Formula & Symmetry & Case & Theory & Remark & Result \\
\hline
Ta₂SnO₆(110) surface & C2/m, no. 12 & 7.1 Å film & DFT-HSE06 & doubtful: the cells may differ in a second way, such as a distortion that only some of them made, so their differences needn't come from the stated change & calculated band gap 3.87 eV \\
La₆GeTe₅(010) surface & C2/m, no. 12 & 20.2 Å film & DFT-HSE06 & - & calculated band gap 0.00 eV \\
KNa2VO4 & I-42m & (100) surface, 8.6 Å film & GW (G0W0@PBEsol) & - & calculated minimum direct band gap 6.347 eV \\
Fr₂VOF₅(100) surface & I4mm, no. 107 & 12.7 Å film & DFT-PBEsol & doubtful: the cell isn't fully relaxed & calculated band gap 2.76 eV \\
Y₂Co₄GaGe₃ & P4̄m2, no. 115 & Ga-site In, 1 in 4 & DFT-PBEsol & - & electronic DOS in a window of about ±0.4 eV centered on the Fermi energy 0.775 states/eV per atom \\
MgTeMoO6 & P21212 & sheet, 2 layers & DFT-r2SCAN & - & calculated band gap 3.34 eV \\
Ge3Si13 & Pmm2 & Bi substituting for Ge (site 3 of 3), 16.7% Bi & DFT-HSE06 & - & calculated largest E_g near the Fermi energy 0.639 eV; calculated HOMO-LUMO energy gap ΔE_HL 0.000 eV \\
Li4CuNBr2 & Immm & - & HISS+SOC & - & calculated band gap 2.76 eV \\
MgLa₂Al(110) surface & Fm3̄m, no. 225 & 10.8 Å film & DFT-PBEsol & - & calculated band gap 0.00 eV \\
BaPdP & I41md & - & PET-MAD-S 1.6 (machine-learned potential) & - & formation energy -1.07 eV per atom \\
Sr₄Hf₃ZrO₁₂ & P1̄, no. 2 & Sr-site K (site 2 of 2), 1 in 8 & DFT-PBEsol & doubtful: the moment doesn't fit the electron count, so bands are partly filled on this k-mesh & net spin magnetisation per cell 0.666 μ_B; largest atomic spin magnetic moment 0.051 μ_B \\
CdZnTe2 & P3m1 & - & DFT (LDA) & - & Hill-averaged shear modulus G_H 16.73 GPa; VRH Young's modulus 45.19 GPa; C11 72.69 GPa; C12 40.81 GPa; C13 34.27 GPa; C33 91.05 GPa \\
MnPdNiAu & I-4m2 & Ag substituting for Ni, 1 in 8 & AM05 & doubtful & net spin magnetisation per cell 0.501 μ_B \\
Si₇C₃Ge₄ & P1, no. 1 & Si-site Sn (site 6 of 7), 1 in 14 & DFT (LDA) & - & electronic DOS in a window of about ±0.4 eV centered on the Fermi energy 0.088 states/eV per atom \\
Hf3Ir2RhAl3 & P-62m & (10-10) surface, 18.6 Å film & DFT-r2SCAN & - & average nearest-neighbour interatomic distance 2.621 Å; vertical distance between the film's topmost and bottommost nuclei 16.96 Å; shortest nearest-neighbor distance 2.514 Å \\
FrNa₂Bi(010) surface & Pmmn, no. 59 & 7.6 Å film & DFT-HSE06 & - & calculated minimum direct band gap 0.537 eV \\
Ni₂GeO₄ & Fd3̄m, no. 227 & Ni-site Zr, 1 in 8 & DFT-PBEsol & - & energy of substitution -5.18 eV \\
Ge₃C₂(110) surface & Imm2, no. 44 & 4.9 Å film & r2SCAN+SOC & doubtful & work function Φ 5.11 eV \\
NbW₄Si₁₀ & I4/mmm, no. 139 & - & MACE-MPA-0 (machine-learned potential) & - & formation energy -0.39 eV per atom \\
KCuTe & P6̄m2, no. 187 & neutral vacant Cu site, 24-atom cell, from the pure elements & r2SCAN+rVV10 & - & defect formation enthalpy ΔH_f -0.03 eV \\
KLaTi2O6 & C2/m & N substituting for O (4-fold site), 1 in 18 & DFT-r2SCAN & - & unit-cell edge length a 11.16 Å; b-axis length 5.474 Å; cell parameter along the c axis 5.855 Å; mean dopant–neighbour distance over the 2 closest atoms 2.050 Å; volumetric strain based on volume per atom -1.636 % \\
PtBi₂Se & R3̄m, no. 166 & - & DFT-r2SCAN & - & unit-cell edge length a 4.046 Å; cell parameter along the c axis 21.51 Å \\
Co₂PtNi₂(110) surface & I4/mmm, no. 139 & 3.6 Å film & DFT-r2SCAN & - & average nearest-neighbour interatomic distance 2.371 Å; vertical distance between the film's topmost and bottommost nuclei 1.959 Å; shortest nearest-neighbor distance 2.331 Å \\
TaMnIrRh & I4̄m2, no. 119 & - & DFT-HSE06 & doubtful: it relaxed to a cell whose proportions differ from the given one's by over 8% & electronic DOS in a window of about ±0.4 eV centered on the Fermi energy 0.288 states/eV per atom; largest atomic spin magnetic moment 4.348 μ_B \\
SrPdF5 & C2/c & Au substituting for Pd, 25% Au & DFT-r2SCAN & doubtful: a missing or small moment may come from starting with too little spin, or none & net spin magnetisation per cell 1 μ_B; largest atomic spin magnetic moment 0.490 μ_B \\
IrCo₂Ni & - & (112̄0) slab, about 8 Å thick, with Ru for the outermost Co & DFT-HSE06 & - & net spin moment 1.42 Bohr magnetons per atom \\
NiCu3Ru5 & Imm2 & - & PET-OMat-S (machine-learned potential) & - & formation energy 0.18 eV per atom \\
CaFe₂SiP(100) surface & I4mm, no. 107 & 3.9 Å film & WC & - & net spin moment 0.69 Bohr magnetons per atom \\
Sc6Te3SeS2 & C2/m & neutral Sc-on-Te antisite (site 2 of 2), 36-atom cell & r2SCAN+SOC & - & electronic DOS in a window of about ±0.4 eV centered on the Fermi energy 0.589 states/eV per atom \\
MgLa2 & Cmcm & (100) surface, 5.7 Å film & DFT-HSE06 & - & calculated band gap 0.00 eV \\
NbNi9Si2 & P4/mmm & Pd substituting for Ni (site 1 of 4), 1 in 36 & DFT-PBEsol & - & energy of substitution 0.42 eV \\
Sr₆S₅Se(010) surface & C2/m, no. 12 & 19.1 Å film & r2SCAN+rVV10 & - & ionization potential 4.23 eV \\